DFT results

W<sub>3</sub>MoC<sub>4</sub> (Imm2) was studied in PBEsol, where its bulk modulus B<sub>0</sub> equals 400 GPa. Within SevenNet-0 (machine-learned potential), AuAg4In (Cmmm) is found to have a bulk modulus B<sub>0</sub> of 93 GPa. ZnIn2Se4 (P-42m) was studied in vdW-DF-C09, where its bulk modulus B<sub>0</sub> equals 43 GPa. Sr<sub>6</sub>Sb<sub>3</sub>O<sub>2</sub> (I4/mmm) was studied in PBEsol, where its bulk modulus B<sub>0</sub> equals 43 GPa. Cs2Ru4AsP3 (Amm2) was studied in PBEsol, where its bulk modulus B<sub>0</sub> equals 50 GPa. Within SevenNet-0+D3(BJ) (machine-learned potential), Ga<sub>8</sub>Se<sub>5</sub>S<sub>3</sub> (P3m1) is found to have a bulk modulus B<sub>0</sub> of 28 GPa. Within PET-OMat-S (machine-learned potential), FeNiB (Ima2) is found to have a bulk modulus B<sub>0</sub> of 239 GPa. Within vdW-DF2, Cd<sub>2</sub>Hg<sub>2</sub>SeTe<sub>3</sub> (P-4m2) is found to have a bulk modulus B<sub>0</sub> of 29 GPa. Cd<sub>4</sub>ZnHgS<sub>4</sub>Se<sub>2</sub> (Cm) was studied in MACE-MPA-0 (machine-learned potential), where its bulk modulus B<sub>0</sub> equals 48 GPa. Si<sub>3</sub>Ge<sub>2</sub>Sn (Cm) was studied in PBEsol, where its bulk modulus B<sub>0</sub> equals 74 GPa. Within PBEsol, VW<sub>8</sub>Mo<sub>4</sub> (R-3m) is found to have a bulk modulus B<sub>0</sub> of 302 GPa. Within vdW-DF3-opt2, ZnCuO2 (P4/mmm) is found to have a bulk modulus B<sub>0</sub> of 188 GPa.